First-principles data

| Crystal | Space group | Case | Method | Remark | Result |
|---|---|---|---|---|---|
| orthorhombic MnP | Pnma | (001) surface, 5.8 Å film | SevenNet-0 (machine-learned potential) | - | surface energy 1.5 J/m2 |
| TaW2 | No. 69 | neutral tungsten vacancy (VW), under -1.2% of biaxial strain in the (001) plane ({110} on the underlying cubic axes), 36-atom cell, Ta-rich | DFT (r2SCAN) | doubtful: it includes the strain energy of another functional's geometry | formation energy 4.4 eV |
| LaTe6Y | No. 38 | - | PBE+D3(BJ) | - | formation energy -1.0 eV/atom |
| HfSnS4 | P21 | (100) surface, 18.6 Å film | HSE06@PBE | - | computed smallest direct gap 1.386 eV |